Computed values

compound  symmetry  theory  bulk modulus [GPa]
LuPt2Cu3  No. 160  r²SCAN+rVV10  162